{"formula": "oxygen vacancy (V_O) in amorphous indium tin zinc oxide with In:Sn:Zn = 4:1:1", "case": "EF at the CBM, referenced to ½O2", "xc": "DD-PBE0", "remark": "a learned potential made the glass; not checked against measurements", "formation energy standard deviation among defect sites, charge +2 [eV]": 0.63}
{"formula": "V_O in a-In-Nb-O (In:Nb = 5:1)", "case": "EF at the CBM, referenced to ½O2", "xc": "DFT (r2SCAN)", "remark": "a learned potential made the glass; not checked against measurements; single trapped electrons weren't searched, and may be lower in hybrids", "formation energy standard deviation among defect sites, charge +2 [eV]": 0.45}
{"formula": "interstitial hydrogen in amorphous indium gallium tin oxide (In:Ga:Sn = 1:1:1)", "case": "EF at the CBM, referenced to ½H2", "xc": "hybrid DFT (HSE06)", "remark": "a learned potential made the glass; not checked against measurements; some of its traps are shallow in r2SCAN, and may ionise in a larger cell", "formation energy standard deviation among defect sites, charge -1 [eV]": 0.39}
{"formula": "an O vacancy holding one H in amorphous In-Ga-Sn oxide (In:Ga:Sn = 4:1:1)", "case": "Fermi level at the conduction band minimum, against ½O2 and ½H2", "xc": "DFT (r2SCAN)", "remark": "a learned potential made the glass; not checked against measurements", "formation energy standard deviation among defect sites, charge +1 [eV]": 0.34}
{"formula": "oxygen vacancy (V_O) in amorphous indium magnesium zinc oxide with In:Mg:Zn = 3:1:2", "case": "EF at the CBM, referenced to ½O2", "xc": "hybrid DFT (HSE06)", "remark": "a learned potential made the glass; not checked against measurements; some of its traps are shallow in r2SCAN, and may ionise in a larger cell", "formation energy standard deviation among defect sites, charge 0 [eV]": 0.43}
{"formula": "one F atom replacing one O atom in amorphous In-Zn oxide (In:Zn atomic ratio 1:2)", "case": "n-type limit (EF at the CBM), references ½F2 and ½O2", "xc": "DD-PBE0", "remark": "a learned potential made the glass; not checked against measurements; some sites trap no further electrons", "formation energy standard deviation among defect sites, charge +1 [eV]": 0.33}
{"formula": "V_O in a-In-Zn-O (In:Zn = 5:1)", "case": "EF at the CBM, referenced to ½O2", "xc": "HISS", "remark": "a learned potential made the glass; not checked against measurements", "formation energy standard deviation among defect sites, charge +2 [eV]": 0.65}
{"formula": "fluorine interstitial in a-Ga2O3", "case": "EF at the CBM, referenced to ½F2", "xc": "DD-PBE0", "remark": "a learned potential made the glass; not checked against measurements", "formation energy standard deviation among defect sites, charge -1 [eV]": 0.28}
{"formula": "one Cl atom replacing one O atom in amorphous In-Ga oxide (In:Ga atomic ratio 3:1)", "case": "n-type limit (EF at the CBM), references ½Cl2 and ½O2", "xc": "HISS", "remark": "a learned potential made the glass; not checked against measurements; some sites trap no further electrons", "formation energy standard deviation among defect sites, charge +1 [eV]": 0.34}
{"formula": "an O vacancy in amorphous Al-Sn-Zn oxide (Al:Sn:Zn = 1:2:4)", "case": "Fermi level at the conduction band minimum, against ½O2", "xc": "HISS", "remark": "a learned potential made the glass; not checked against measurements", "formation energy standard deviation among defect sites, charge +2 [eV]": 0.85, "formation energy standard deviation among defect sites, charge 0 [eV]": 0.43}
{"formula": "interstitial hydrogen in amorphous indium gallium zinc oxide (In:Ga:Zn = 10:1:1)", "case": "EF at the CBM, referenced to ½H2", "xc": "DD-PBE0", "remark": "a learned potential made the glass; not checked against measurements", "σ(E_form) over sites (q = -1, hydride only at q = -1) [eV]": 0.45}
{"formula": "H interstitial in an amorphous In-W mixed oxide (In:W = 5:1 by moles of metal)", "case": "EF at the CBM, referenced to ½H2", "xc": "hybrid DFT (HSE06)", "remark": "a learned potential made the glass; not checked against measurements; single trapped electrons weren't searched, and may be lower in hybrids", "formation energy standard deviation among defect sites, charge +1 [eV]": 0.24, "formation energy standard deviation among defect sites, charge -1 [eV]": 0.30, "σ(E_form) over sites (q = -1, hydride only at q = -1) [eV]": 0.29}